Computed values

r2SCANh run on GeO4Sn3 (space group P1) (remark: doubtful: it includes the strain energy of another functional's geometry) finished: mixing energy relative to GeO and SnO in the Pca21 structure = -6.753 meV/atom